Simulation summary

At the r²SCAN level, C3La8N [P63mc, No. 186] shows a field gradient Vzz (C) of -0.32 ×10²¹ V/m², a field gradient's asymmetry (C) of 0.28, a field gradient Vzz (N) of 0.39 ×10²¹ V/m², a field gradient's asymmetry (N) of 0.00, a quadrupole coupling size (N) of 0.194 MHz and a highest NQR line (N) of 0.146 MHz. At the r²SCAN level, CrMnRh2 [Cmmm, No. 65] shows an energy above hull of 3 meV/atom. At the r²SCAN level, the 193Ir Mössbauer spectrum of Mg2IrZn2 [C2/c] shows a quadrupole splitting (Ir) of 1.44 mm/s, a field gradient Vzz (Ir) of 8.79 ×10²¹ V/m² and a field gradient's asymmetry (Ir) of 0.63. At the r2SCAN+rVV10 level, BiHgRbTe3 [Cmcm, No. 63] shows a field gradient Vzz (Hg) of -12.2 ×10²¹ V/m², a field gradient's asymmetry (Hg) of 0.80, a quadrupole coupling size (Hg) of 114 MHz and a highest NQR line (Hg) of 62.7 MHz. According to r²SCAN, Cu6SnO8 [Fm-3m] has a rms displacement along one axis at 298 K (Cu) of 0.077 Å, a rms displacement along one axis at 298 K (Sn) of 0.063 Å and a rms displacement along one axis at 298 K (O) of 0.080 Å. At the r2SCAN with HSE06 band edges level, the Al/AlGaSb2(001) interface (remark: this method failed a lab check: a barrier's change between two contacts on one III–V crystal; this method failed a lab check: a barrier's change between two nitrides or other such compounds on Si or Ge) shows an electron barrier of 0.54 eV and a hole barrier of 0.31 eV. According to r²SCAN, GaLa4N2 [Cmcm, No. 63] has a formation energy of -1.03 eV/atom. According to r2SCAN+rVV10, the 189Os Mössbauer spectrum of C8H12Cl3N5Os [C2/c] has a quadrupole coupling (Os) of 27.36 mm/s, a field gradient Vzz (Os) of 38.4 ×10²¹ V/m² and a field gradient's asymmetry (Os) of 0.77. At the r2SCAN with spin–orbit coupling level, Co6MgTi5 [Immm, No. 71] shows a magnetic anisotropy constant of 0.0029 MJ/m³ and a magnetic anisotropy energy of 0.0005 meV per magnetic atom. At the r2SCAN+rVV10 with HSE06 band edges level, a film of SnS(100) [Pnma] on As2Se3(010) [P21/c] (remark: this method missed its lab check) shows a conduction offset (film less substrate) of 0.11 eV. At the r2SCAN+rVV10 with HSE06 band edges level, the Se self-interstitial in S3SeSr4 [C2/m, No. 12] shows a unpaired electrons (charge -2) of 0.00. According to r2SCAN+rVV10, YO(NO3) [Pcca] (at 300 K) has a lattice thermal conductivity within one 100 nm grain (a) of 4.3 W/(m K), a lattice thermal conductivity within one 100 nm grain (b) of 0.96 W/(m K) and a lattice thermal conductivity within one 100 nm grain (c) of 4.6 W/(m K). According to r2SCAN+U, Cl4CoNa [P-1, No. 2] has an electron mass (at 11° from [10−1]) of 6.7 m_e, an electron mass (at 28° from the normal to the bc plane) of 18 m_e and an electron mass (at 15° from [1−11]) of 43 m_e. According to r²SCAN, the 193Ir nuclear gamma resonance (NGR) spectrum of Ir2ScTi [P4/mmm, No. 123] has a quadrupole splitting (Ir) of -1.86 mm/s, a field gradient Vzz (Ir) of -10.6 ×10²¹ V/m² and a field gradient's asymmetry (Ir) of 0.93. According to HSE06 with spin–orbit coupling, hole transport in AlAsGaSb [R3m, No. 160] has a Seebeck coefficient at 300 K (doping 1e+18 per cm³) of 83 μV/K, a Seebeck coefficient at 300 K (doping 1e+19 per cm³) of 147 μV/K and a Seebeck coefficient at 300 K (doping 1e+20 per cm³) of 64 μV/K. According to r²SCAN, HfIrTi [Imma, No. 74] has a field gradient's asymmetry (Hf) of 0.02.